DFT results

- InAl2PAs2 (I-4m2), at a pressure of 1 GPa: DFT (r2SCAN) hole effective mass (harmonic mean over directions) 0.250 m_e
- Mg2GeO4 (P-3m1), +0.8% uniaxial strain along [11-20]: DFT (r2SCAN) hole effective mass (harmonic mean over directions) 7.861 m_e, elastic strain energy 0.276 meV atom⁻¹, stress along the uniaxial loading direction (positive for tension) 1.200 GPa
- GeSi3O8 (C2), +2% biaxial strain in the (001) plane: DFT-PBEsol hole effective mass (harmonic mean over directions) 2.346 m_e, elastic strain energy 1.352 meV atom⁻¹, ⟨σ_∥⟩ (tension positive) 0.984 GPa
- BaCaTi2O6 (P4/mmm), under +4.5% shear between [110] and [001]: rev-vdW-DF2 hole effective mass (harmonic mean over directions) 1.149 m_e
- InGa3Al2P6 (Cm), +2.4% biaxial strain in the (100) plane: DFT-PBE hole effective mass (harmonic mean over directions) 0.241 m_e, elastic strain energy 12.38 meV atom⁻¹, ⟨σ_∥⟩ (tension positive) 3.727 GPa
- Se5S (P1), +2% [001] uniaxial strain: r2SCAN+D3(BJ) hole effective mass (harmonic mean over directions) 0.473 m_e, elastic strain energy 0.701 meV atom⁻¹, stress along the uniaxial loading direction (positive for tension) 0.477 GPa
- TiSiC2 (Cm), +1.2% biaxial strain in the (001) plane: DFT (r2SCAN) hole effective mass (harmonic mean over directions) 0.922 m_e
- BaSrTi2O6 (BST50) (P4/mmm): revPBE (remark: doubtful) hole effective mass (harmonic mean over directions) 1.156 m_e
- Li2BiNbO6 (Amm2): DFT-PBEsol (remark: doubtful) hole effective mass (harmonic mean over directions) 3.219 m_e
- Zn2SnO4 (zinc orthostannate) (Pbam), ε_biax = +0.5% in the (001) plane: DFT-PBE (remark: doubtful) hole effective mass (harmonic mean over directions) 2.598 m_e
- Ge2CO2 (I-4m2): PBE+D3(BJ) (remark: doubtful) hole effective mass (harmonic mean over directions) 0.653 m_e, polycrystalline shear modulus in the Voigt-Reuss-Hill approximation 43.92 GPa, E_Hill 107.5 GPa, C44 19.23 GPa, polycrystalline Poisson's ratio ν (Hill average) 0.224
- ordered In0.75Al0.25N (Pm), ε_biax = +1.5% in the (001) plane: PBEsol+D3(BJ) hole effective mass (harmonic mean over directions) 0.189 m_e